With vdW-DF-C09, we obtain for Nb3N5 (Cmcm) (+3.6% uniaxial strain along [100], other dimensions held) a calculated direct band gap of 0.929 eV.